First-principles data

- Al_Si substitutional defect at the Σ11 (113) symmetric [1-10]-tilt grain boundary in fluorite CoSi<sub>2</sub>, most favorable segregation site, 1 solute per 0.94 nm²: r2SCAN minimum Al-Co distance from the solute 2.41 angstrom, minimum Al-Si distance from the solute 2.54 angstrom, Voronoi atomic volume of segregated Al 14.7 Å^3